{"compound": "Si32C16O48H32 supercell representing OSG (SiCOH) with one CH2 bridge per three oxygen bridges", "system": "reaction Si-O + CH3OH → Si-OCH3 + H-O of one molecule with one Si-O bond, at one 1.62 Å bond picked as typical, with the attacked Si bonded to 4 O, and the leaving O to 2 Si at an angle of 128° to the bond", "method": "PBE0-D3(BJ) on r2SCAN+rVV10 geometries", "remark": "the glass is a bond-switching model", "theoretical zone-centre energy gap of the cell prior to the molecule's arrival [eV]": 7.13, "theoretical band gap Eg of the simulation cell (Γ point, pre-reactive complex) [eV]": 6.88, "theoretical HOMO–LUMO gap of the transition-state cell at Γ [eV]": 7.04, "theoretical Γ-point electronic gap of the cell in the reaction's final state [eV]": 7.01}
{"compound": "amorphous SiOCN network in which 11% of the atoms are hydrogen (simulation cell Si40O40N18C10H14)", "system": "reaction Si-C + HCl → Si-Cl + H-C of one molecule with one Si-C bond, at one 1.98 Å bond picked for a low transition state, with the attacked Si bonded to 3 O and 1 C, and the leaving C to 2 H and 2 Si at angles of 101°, 102° and 140° to the bond", "method": "r2SCAN+rVV10", "remark": "the glass is a bond-switching model", "theoretical zone-centre energy gap of the cell prior to the molecule's arrival [eV]": 4.68, "theoretical band gap Eg of the simulation cell (Γ point, pre-reactive complex) [eV]": 4.68, "theoretical Γ-point electronic gap of the cell in the reaction's final state [eV]": 4.74}
{"compound": "GeS2 (amorphous)", "system": "reaction Ge-S + HCl → Ge-Cl + H-S of one molecule with one Ge-S bond, at one 2.21 Å bond picked as typical, with the attacked Ge bonded to 4 S, and the leaving S to 2 Ge at an angle of 98° to the bond", "method": "PBE0-D3(BJ) on r2SCAN+rVV10 geometries", "remark": "a learned potential made the glass; leaves out any barrier to the bond's final parting", "theoretical HOMO–LUMO gap of the transition-state cell at Γ [eV]": 2.79}
{"compound": "amorphous La2Hf2O7", "system": "reaction La-O + H2O → La-OH + H-O of one molecule with one La-O bond, at one 2.42 Å bond picked for a low transition state, with the attacked La bonded to 6 O, and the leaving O to 1 Hf and 2 La at angles of 104° and 131° to the bond", "method": "r2SCAN+rVV10", "remark": "a learned potential made the glass; the attacked bond doesn't fully break", "theoretical HOMO–LUMO gap of the transition-state cell at Γ [eV]": 4.43, "theoretical Γ-point electronic gap of the cell in the reaction's final state [eV]": 4.31}
{"compound": "ZnSnO3 (amorphous)", "system": "reaction Zn-O + HCl → Zn-Cl + H-O of one molecule with one Zn-O bond, at one 1.93 Å bond picked as typical, with the attacked Zn bonded to 4 O, and the leaving O to 3 Zn and 1 Sn at angles of 110°, 119° and 126° to the bond", "method": "PBE0-D3(BJ) on r2SCAN+rVV10 geometries", "remark": "a learned potential made the glass", "theoretical zone-centre energy gap of the cell prior to the molecule's arrival [eV]": 3.16}
{"compound": "GeSe (amorphous)", "system": "reaction Ge-Ge + HCl → Ge-Cl + H-Ge of one molecule with one Ge-Ge bond, at one 2.6 Å bond picked for a low transition state, with the attacked Ge bonded to 3 Se and 1 Ge, and the leaving Ge to 2 Se and 1 Ge at angles of 92° and 93° to the bond", "method": "PBE0-D3(BJ) on r2SCAN+rVV10 geometries", "remark": "a learned potential made the glass; the highest of 2 saddles; the attacked bond doesn't fully break", "theoretical HOMO–LUMO gap of the transition-state cell at Γ [eV]": 2.06}
{"compound": "GeSe2 (amorphous)", "system": "reaction Ge-Se + HBr → Ge-Br + H-Se of one molecule with one Ge-Se bond, at one 2.65 Å bond picked as typical, with the attacked Ge bonded to 3 Se, and the leaving Se to 3 Ge at angles of 97° and 105° to the bond", "method": "PBE0-D3(BJ) on r2SCAN+rVV10 geometries", "remark": "a learned potential made the glass; the attacked bond doesn't fully break", "theoretical HOMO–LUMO gap of the transition-state cell at Γ [eV]": 2.29, "theoretical Γ-point electronic gap of the cell in the reaction's final state [eV]": 2.25}
{"compound": "Al2SiO5 (amorphous)", "system": "reaction Al-O + NH3 → Al-NH2 + H-O of one molecule with one Al-O bond, at one 1.72 Å bond picked for a low transition state and for a low product, with the attacked Al bonded to 4 O, and the leaving O to 2 Al at an angle of 169° to the bond", "method": "PBE0-D3(BJ) on r2SCAN+rVV10 geometries", "remark": "a learned potential made the glass; the attacked bond doesn't fully break", "theoretical HOMO–LUMO gap of the transition-state cell at Γ [eV]": 6.45, "theoretical Γ-point electronic gap of the cell in the reaction's final state [eV]": 6.48}
{"compound": "organosilicate glass (SiCOH) with one methyl group to three Si (modelled as Si30C10O55H30)", "system": "reaction Si-CH3 + H2S → Si-SH + CH4 of one molecule with one Si-CH3 bond, at one 1.84 Å bond picked as typical, with the attacked Si bonded to 3 O and 1 C, and the leaving C to 3 H and 1 Si at angles of 110°, 111° and 111° to the bond", "method": "PBE0-D3(BJ) on r2SCAN+rVV10 geometries", "remark": "the glass is a bond-switching model", "theoretical zone-centre energy gap of the cell prior to the molecule's arrival [eV]": 7.95, "theoretical band gap Eg of the simulation cell (Γ point, pre-reactive complex) [eV]": 6.59, "theoretical Γ-point electronic gap of the cell in the reaction's final state [eV]": 6.89}
{"compound": "amorphous SiO2 (densified)", "system": "reaction Si-O + HCl → Si-Cl + H-O of one molecule with one Si-O bond, at one 1.62 Å bond picked as typical, with the attacked Si bonded to 4 O, and the leaving O to 2 Si at an angle of 137° to the bond", "method": "r2SCAN+rVV10", "remark": "the glass is a bond-switching model", "theoretical zone-centre energy gap of the cell prior to the molecule's arrival [eV]": 6.13, "theoretical band gap Eg of the simulation cell (Γ point, pre-reactive complex) [eV]": 5.48, "theoretical Γ-point electronic gap of the cell in the reaction's final state [eV]": 5.66}
{"compound": "ZrSiO4 (amorphous)", "system": "reaction Zr-O + NH3 → Zr-NH2 + H-O of one molecule with one Zr-O bond, at one 1.98 Å bond picked for a low transition state, with the attacked Zr bonded to 6 O, and the leaving O to 2 Zr at an angle of 103° to the bond", "method": "PBE0-D3(BJ) on r2SCAN+rVV10 geometries", "remark": "a learned potential made the glass; the attacked bond doesn't fully break", "theoretical HOMO–LUMO gap of the transition-state cell at Γ [eV]": 5.13, "theoretical Γ-point electronic gap of the cell in the reaction's final state [eV]": 4.96}
{"compound": "amorphous LaAlO3", "system": "reaction Al-O + H2O → Al-OH + H-O of one molecule with one Al-O bond, at one 1.73 Å bond picked as typical, with the attacked Al bonded to 4 O, and the leaving O to 2 Al and 2 La at angles of 84°, 118° and 131° to the bond", "method": "r2SCAN+rVV10", "remark": "a learned potential made the glass; the attacked bond doesn't fully break", "theoretical HOMO–LUMO gap of the transition-state cell at Γ [eV]": 4.15, "theoretical Γ-point electronic gap of the cell in the reaction's final state [eV]": 3.98}
{"compound": "MgAl2O4 (amorphous)", "system": "reaction Mg-O + HF → Mg-F + H-O of one molecule with one Mg-O bond, at one 2.32 Å bond picked as typical, with the attacked Mg bonded to 6 O, and the leaving O to 2 Al and 2 Mg at angles of 84°, 91° and 134° to the bond", "method": "PBE0-D3(BJ) on r2SCAN+rVV10 geometries", "remark": "a learned potential made the glass", "theoretical zone-centre energy gap of the cell prior to the molecule's arrival [eV]": 5.84}
{"compound": "hydrogenated amorphous silicon carbonitride (SiCN:H) with 21% H (modelled as Si46N32C26H28)", "system": "reaction Si-C + HCl → Si-Cl + H-C of one molecule with one Si-C bond, at one 1.96 Å bond picked for a low transition state and as typical, with the attacked Si bonded to 2 N and 2 C, and the leaving C to 1 H and 3 Si at angles of 106°, 114° and 120° to the bond", "method": "PBE0-D3(BJ) on r2SCAN+rVV10 geometries", "remark": "the glass is a bond-switching model; this glass's gap and easiest reactions may be those of defects", "theoretical zone-centre energy gap of the cell prior to the molecule's arrival [eV]": 3.19, "theoretical band gap Eg of the simulation cell (Γ point, pre-reactive complex) [eV]": 3.17, "theoretical HOMO–LUMO gap of the transition-state cell at Γ [eV]": 3.18, "theoretical Γ-point electronic gap of the cell in the reaction's final state [eV]": 3.13}
{"compound": "WO3 (amorphous)", "system": "reaction W-O + NH3 → W-NH2 + H-O of one molecule with one W-O bond, at one 1.94 Å bond picked for a low transition state, with the attacked W bonded to 5 O, and the leaving O to 2 W at an angle of 105° to the bond", "method": "PBE0-D3(BJ) on r2SCAN+rVV10 geometries", "remark": "a learned potential made the glass; its cells are open ones, with large voids", "theoretical zone-centre energy gap of the cell prior to the molecule's arrival [eV]": 4.40, "theoretical band gap Eg of the simulation cell (Γ point, pre-reactive complex) [eV]": 4.42, "theoretical HOMO–LUMO gap of the transition-state cell at Γ [eV]": 4.41, "theoretical Γ-point electronic gap of the cell in the reaction's final state [eV]": 4.29}
{"compound": "La2Si2O7 (amorphous)", "system": "reaction Si-O + HBr → Si-Br + H-O of one molecule with one Si-O bond, at one 1.66 Å bond picked for a low transition state, with the attacked Si bonded to 4 O, and the leaving O to 2 Si at an angle of 123° to the bond", "method": "PBE0-D3(BJ) on r2SCAN+rVV10 geometries", "remark": "a learned potential made the glass; the molecule is no longer intact at the start", "theoretical band gap Eg of the simulation cell (Γ point, pre-reactive complex) [eV]": 6.63}